Computed values

At the optB88-vdW level, CoRhCu2Al8 (P422, No. 89) (remark: doubtful: it includes the strain energy of another functional's geometry) shows an energy of mixing from RhCuAl4 and CoCuAl4 in the I422 structure of -0.411 meV/atom.